Computed values

Within DFT (r2SCAN), Ca2MnN3 in C2/c, #15 is found to have a highest spin moment in any atom-centred sphere of 1.27 μ_B and an energy difference E_non-AM − E_AM between the most stable non-altermagnetic and altermagnetic orders of -9.5 meV per magnetic atom. Y2Fe5Al5 in Pmmm, #47 was studied in DFT (r2SCAN), where its highest spin moment in any atom-centred sphere equals 2.66 μ_B. NpF4 in C2/c, #15 was studied in r2SCAN+U, where its highest spin moment in any atom-centred sphere equals 2.62 μ_B and its energy difference E_non-AM − E_AM between the most stable non-altermagnetic and altermagnetic orders equals -0.6 meV per magnetic atom. LiLa4RhO8 in Cmmm, #65 was studied in DFT (r2SCAN), where its highest spin moment in any atom-centred sphere equals 1.05 μ_B. CaLa2Y in R3m, #160 was studied in DFT (r2SCAN), where its highest spin moment in any atom-centred sphere equals 0.25 μ_B. MnAu6Zn5 in P2/m was studied in DFT (r2SCAN), where its highest spin moment in any atom-centred sphere equals 4.20 μ_B. CrMnCo2 in I4/mmm, #139 was studied in DFT (r2SCAN), where its highest spin moment in any atom-centred sphere equals 3.32 μ_B. TlMnAuCl6 in C2 was studied in r2SCAN+U+rVV10, where its highest spin moment in any atom-centred sphere equals 4.38 μ_B.